Calculated properties

crystal  space group  case  method  longest center-to-vertex distance in the Po coordination polyhedron [Å]  average strain perpendicular to the loading direction [%]
Cs2HgPo2  C2/m  +1.5% uniaxial strain along [001]  PBEsol  2.715  -0.581